tetragonal Pb₃Sn₂SeTe₄(001) slab (I4/mmm), film thickness 15.8 Å
functional: r²SCAN
calculated smallest direct gap: 0.551 eV

orthorhombic Pb₂SnS₃ (Immm)
functional: r²SCAN
calculated smallest direct gap: 0.198 eV

LiLuNiGe (F-43m)
functional: HSE
calculated smallest direct gap: 1.201 eV

monoclinic Ge₂Si(001) slab (P2/m), hydrogen-terminated film, 9.7 Å thick
functional: HSE
calculated smallest direct gap: 1.631 eV
excess energy per unit surface area vs. the bulk and free H₂ molecules: 0.231 J/m2

orthorhombic Mg₂ZnO₃(010) slab (Ama2), film thickness 7.9 Å
functional: HSE
calculated smallest direct gap: 3.927 eV

trigonal Hf₃S₄Se₂ (P31m), isolated sheet, 1L
functional: rVV10
calculated smallest direct gap: 1.696 eV

monoclinic Sn₂S₃Se (Cm)
functional: HSE06@PBE
calculated smallest direct gap: 1.988 eV

rhombohedral YScCSe(112̄0) slab (R3m), film thickness 7.1 Å
functional: HSE
calculated smallest direct gap: 1.864 eV

monoclinic YMoN₃(110) slab (P2₁/m), film thickness 11.9 Å
functional: r²SCAN
calculated smallest direct gap: 1.701 eV

AgAlO2 (P63/mmc), (10-10) surface, 12.5 Å film
functional: HISS
calculated smallest direct gap: 4.146 eV

monoclinic SnGeSeTe (Pm), isolated sheet, 1L
functional: HSE06@PBE
calculated smallest direct gap: 1.185 eV

tolovkite (IrSbS)
functional: GGA-PBEsol
calculated smallest direct gap: 1.503 eV